First-principles data

| compound | space group | functional | remark | calculated energy band gap [eV] |
|---|---|---|---|---|
| AlF2Na5O8P2 | P-3, trigonal | r2SCAN | - | 5.6 |
| β-RbMnCl3·2H2O | - | HSE06 | - | 5.3 |
| RbScS2 | R-3m | HSE06 | - | 2.8 |
| Br6GaRbU | P-31c, trigonal | HSE06 | - | 2.6 |
| Au2Ca6ClN3 | P-3m1, trigonal | r2SCAN | - | 1.0 |
| Na3NbO4 | C2/m, monoclinic | HSE06 | - | 5.6 |
| Rb2CdU2Se6 | C2/m | HSE06 | - | 2.2 |
| DyO7Si2Tb | C2, monoclinic | r2SCAN | 4f levels left out | 5.4 |
| FeLaNi4 | P-6m2, hexagonal | r2SCAN | - | 0.0 |
| FeMoO4Cl | P4/nmm | HSE06 | - | 3.4 |
| C11H14O8 | P2_1, monoclinic | HSE06 | - | 5.8 |
| Rb3Ce2NpS6 | C2/m | r²SCAN+rVV10 | - | 0.7 |
| Ag2As2KNa3 | Pm, monoclinic | HSE06 | - | 1.2 |
| Ba4AsPO | Cmcm | HSE06 | - | 1.3 |
| Nb3Fe8In | P3m1 | HSE06 | - | 0.0 |
| Cl6MnPb2 | P4_2/mnm, tetragonal | HSE06 | - | 4.3 |
| AgInMg2 | Pmm2, orthorhombic | r2SCAN | - | 0.0 |
| HgZnNi2F8 | Cmmm | HSE06 | - | 4.2 |
| Ge2La5Ru3 | I2_13, cubic | r2SCAN | - | 0.0 |
| N3SiTi4 | P6_3/mmc, hexagonal | HSE06 | - | 0.0 |
| FrCm(SO4)2 | P-3, trigonal | r2SCAN | - | 4.3 |
| HfN4Sc2Ta | P2/m, monoclinic | r2SCAN | - | 0.0 |
| FrH4Rb3 | I4/mmm, tetragonal | HSE06 | - | 3.2 |
| O2RbTl | R-3m, rhombohedral | HSE06 | - | 2.0 |